When orthorhombic Cu2Ru6Ti7Ta (Pmmm) (middle pair) is calculated with r2SCAN+SOC (remark: doubtful: it includes the strain energy of another functional's geometry), the defect–defect interaction energy (negative if attractive) is 0.006 eV.

We ran vdW-DF on Nb5AsTe2 (Cm) (close pair) (remark: doubtful: it includes the strain energy of another functional's geometry) and found that its defect–defect interaction energy (negative if attractive) is -0.618 eV.

When orthorhombic Pd25Ta9Si2 (Immm) (middle pair) is calculated with MS-B86bl (remark: doubtful: it includes the strain energy of another functional's geometry), the defect–defect interaction energy (negative if attractive) is 0.213 eV.

We ran r2SCAN on monoclinic W8ZnN9 (Cc) (middle pair) (remark: doubtful: the cell, or its vacuum, may be too small for this result) and found that its defect–defect interaction energy (negative if attractive) is 0.289 eV.

We ran HSE06 on triclinic In5Cu10B5As2S18 (P1) (close pair) (remark: doubtful: it includes the strain energy of another functional's geometry) and found that its defect–defect interaction energy (negative if attractive) is 0.137 eV.

We ran PET-OMat-S (machine-learned potential) on Ti7RhAl4C4 (P-3m1) (middle pair) and found that its defect–defect interaction energy (negative if attractive) is 0.143 eV.

When triclinic Cu5SbAs2Se8 (P1) (middle pair) is calculated with HSE06 (remark: doubtful: it includes the strain energy of another functional's geometry), the defect–defect interaction energy (negative if attractive) is -1.506 eV.

When monoclinic WSc7Si16 (Cc) (far pair) is calculated with r2SCAN+SOC (remark: doubtful: it includes the strain energy of another functional's geometry), the defect–defect interaction energy (negative if attractive) is 0.037 eV.